crystal  symmetry  system  method  remark  result
La2Ni4GeP3  Cmm2  Se substituting for P (site 3 of 3), 1 in 9  HSE06  -  ΔE_sub 0.31 eV
orthorhombic BeSiN2  Pna21  (100) surface, 7.5 Å film  BEEF-vdW  doubtful: it includes the strain energy of another functional's geometry  specific surface energy 2.47 J/m²
CaZn3Ga  I4mm  (100) surface, 8.3 Å film  PBEsol  -  density of states within about 0.2 eV of the Fermi energy 0.391 states/eV per atom
InGa3TeSe3  P1  P substituting for Se (site 6 of 6), 1 in 12  HSE06+D3(BJ)  doubtful  net spin magnetic moment per cell 0.500 μ_B; largest on-site spin moment 0.151 μ_B
Hf₅S₃Se₅Te₂  P3m1  I on the Se site (site 2 of 5), substitution level 1/15  r2SCAN+D3(BJ)  -  lattice parameter a 3.754 Å; lattice constant c 31.41 Å; ⟨dNN⟩ (dopant site, 3-fold coordination) 2.954 Å; relative change in volume per atom 0.755 %
BaAgBiS3  P21/m  (100) surface, 8.2 Å film  r2SCAN+D3(BJ)-ATM  -  E_vac − E_VBM 5.05 eV
(110) ZnRh₃W₂ surface  P4/mmm  3.9 Å thick layer  HSE06  -  density of states within about 0.2 eV of the Fermi energy 0.860 states/eV per atom
(112̄0) NiPt₂Co surface  R3̄m  8.0 Å thick layer  r²SCAN  -  specific surface energy 2.18 J/m²
HfY₂CaP₄  P2/m  Nb on the Hf site, substitution level 1/4  r²SCAN  -  density of states within about 0.4 eV of the Fermi energy 0.163 states/eV per atom
HfZr5C5  P-1  -  r²SCAN  -  density of states within about 0.4 eV of the Fermi energy 0.298 states/eV per atom
Cu3Au-type Ir₃V  -  In on the vanadium site, substitution level 1/8  r2SCAN+SOC  -  ΔE_sub 1.85 eV
Ni3Cu4  I4/mmm  neutral H interstitial, 35-atom cell, Cu-rich  PBEsol  -  defect formation energy -0.24 eV
Ga8Te3Se5  P3m1  P substituting for Se (site 5 of 5), 6.67% P  HSE06+D3(BJ)  -  calculated max. energy gap near EF 0.376 eV; calculated HOMO-LUMO gap 0.000 eV
YPdAuIn  F-43m  -  r²SCAN  -  density of states within about 0.2 eV of the Fermi energy 0.492 states/eV per atom; average band velocity magnitude at EF 7.177 10⁵ m/s
SnAgLu  -  (101̄0)-cut slab, about 8 Å thick, with gold in place of the outermost silver  PBEsol  -  work function 4.74 eV
Sc₄As₃S  Cmmm  -  WC  -  density of states within about 0.4 eV of the Fermi energy 0.273 states/eV per atom
TiCrAgS₄  P2  neutral antisite Cr on the Ti sublattice (site 1 of 2), supercell of 28 atoms  r²SCAN  -  mean outward NN displacement Δr around the defect -0.025 Å; maximum host-atom displacement 0.099 Å
Ti4SnN2O  P-6m2  (11-20) surface, 6.1 Å film  LDA  doubtful: it includes the strain energy of another functional's geometry  specific surface energy 2.27 J/m²
Pd₆FeHf  P4/mmm  neutral missing Pd atom (next to 4 Hf and 8 Pd), 32-atom cell, μi = μi(pure element)  LDA  -  defect formation energy 2.06 eV
(010) MoHfN₂ surface  Pnma  6.0 Å thick layer  HSE06  -  calculated band-gap energy 0.00 eV
(100) Co₃Fe₄ surface  I4/mmm  5.6 Å thick layer  MACE-MPA-0 (machine-learned potential)  -  specific surface energy 2.58 J/m²
Al₃AsSb₂  I4̄m2  -  PBEsol+D3  -  direction-averaged hole mass mh (harmonic mean) 0.185 m0
Mo₅Ta₃  I4mm  -  PET-OMAD-S (machine-learned potential)  -  formation enthalpy -0.11 eV/atom
(110) Ga₂Rh₃V surface  P4/mmm  8.0 Å thick layer  vdW-DF-C09  doubtful: it includes the strain energy of another functional's geometry  specific surface energy 2.14 J/m²
ordered In₀.₈Al₀.₂As  I4̄  -  PBEsol  -  compression modulus 58 GPa
(010) MoTa₂Ti surface  Immm  4.6 Å thick layer  HSE06  doubtful: it includes the strain energy of another functional's geometry  specific surface energy 2.55 J/m²
vanadium monoboride (VB)  P2₁/m  -  MS-PBEl  -  density of states within about 0.4 eV of the Fermi energy 0.308 states/eV per atom
Cu₂Ag  I4/mmm  -  PBEsol  -  cell volume per atom 13.3 Å³/atom
Mo3ReS5Se3  Cm  neutral S vacancy (site 1 of 5), 24-atom cell  r2SCAN+rVV10  doubtful: the cells may differ in a second way, such as a distortion that only some of them made, so their differences needn't come from the stated change  maximum host-atom displacement 0.114 Å
ZrTi2TaN4  P2/m  Sb substituting for Ta, 1 in 4  r2SCAN+D3(BJ)  -  ΔE_sub 6.00 eV
(110) IrCs₃H₆ surface  Fm3̄m  9.5 Å thick layer  r²SCAN  -  specific surface energy 0.35 J/m²
In₂BAs₃  P3m1  -  r2SCAN+D3(BJ)-ATM  -  calculated HOMO-LUMO gap 0.000 eV